Calculated properties

Q: What does r²SCAN give for LaFe9Ga4C in I4/mcm?
A: The computed band gap is 0.0 eV.

Task: estimate the HSE result for Ga8Te12Se3 in C2/c.
Answer: computed least direct gap 1.19 eV and computed band gap with spin-orbit coupling 1.10 eV

Q: What does HSE give for La2TlIn in P4/mmm?
A: The computed band gap is 0.0 eV.

Q: What does r2SCAN+rVV10 give for a neutral vacant Cd site in AgCd2GaTe2S2 in Fmm2?
A: The change of the net moment by a vacancy is 0.00 μB.

Task: estimate the r2SCAN0 result for TcSi7O16 in P1.
Answer: computed least direct gap 4.19 eV, density 2.48 g/cm³ and energy above competing phases 130 meV/atom

Task: estimate the r²SCAN result for CaSc2Te4 in R-3m.
Answer: bulk modulus 24 GPa

Q: What does r²SCAN give for the (111) surface of Na3Mg2SbS6 in C2/m?
A: The surface energy is 0.6 J/m2.

Task: estimate the r²SCAN result for Ba24NiMo7O48 in P1 (remark: the magnetic order is undecided).
Answer: largest atomic moment 0.47 μB, magnetisation 0.02 T and lead of parallel spins over the best other order 0.0 meV per magnetic atom

Task: estimate the r²SCAN result for a (211)-oriented surface of CdIn2SeS3 in Imm2.
Answer: surface energy 0.5 J/m2

Task: estimate the r2SCAN+rVV10 result for a (001)-oriented surface of Ti2ZnN in Cmcm.
Answer: work function 3.9 eV

Q: What does r2SCAN+rVV10 give for ZnIn2SnSb4 in Pc?
A: The formation energy is -0.1 eV/atom.

Q: What does the study of doping limits (r2SCAN, against HSE06's band edges) give for LiCuZrTe3 in Pnma?
A: The n-type doping limit below the conduction-band bottom is 0.43 eV.

Task: estimate the DD-r2SCANH with spin-orbit coupling result for AgMg2AlTe4 in I-42m.
Answer: computed band gap 3.0 eV

Task: estimate the r²SCAN result for InTi3N2 in P63/mmc.
Answer: bulk modulus 179 GPa

Task: estimate the r2SCAN+rVV10 result for a (021)-oriented surface of Ge2Te2S in Cmc21.
Answer: surface energy 0.3 J/m2

Q: What does r2SCAN+rVV10 give for CdAlSbTe in Pmn21?
A: The density is 5.12 g/cm³, the energy above competing phases is 6 meV/atom and the cohesive energy is 2.96 eV/atom.

Q: What does r²SCAN give for Pd3Cd in I4/mmm?
A: The magnetic moment is 0.0 μB/atom.

Q: What does B3LYP give for Cu8Al7ZrO16 in R-3m?
A: The formation energy is -2.3 eV/atom.

Q: What does r²SCAN give for RhCu4 in I4/m (pH: 0, face: (0 0 1))?
A: The potential at which OH adsorbs in r2SCAN is -0.20 V and the electrosorption valency of OH in r2SCAN is -1.1.

Task: estimate the r²SCAN result for the Ne interstitial in Re2RhPt8 in C2/m.
Answer: binding energy of one added Ne atom -7.83 eV, volume that one added Ne atom takes up 20.5 Å³ and change of the cell's net moment with one Ne atom added 0.00 μB

Task: estimate the r²SCAN result for a (10-12)-oriented surface of Hf4AlC2N in P63mc.
Answer: surface energy 2.2 J/m2

Q: What does r2SCAN+U give for Ca8La8Fe8Sn7AsO48 in P1?
A: The bulk modulus is 166 GPa.

Q: What does r2SCAN+rVV10 give for BiSb7Te12 in C2/m?
A: The volume is 33 Å³/atom.

Q: What does r²SCAN give for LiNb8O14 in Pmc21?
A: The density is 5.72 g/cm³, the energy above competing phases is 40 meV/atom, the cohesive energy is 6.67 eV/atom and the states at Fermi level is 0.13 per eV per atom.